Calculated properties

formula; space group; case; method; effective mass of electrons [mₑ]
rhombohedral NbKO3; R3m, #160; +1.6% (0001) biaxial strain, out-of-plane dimension fixed; DFT (PBE); 1.38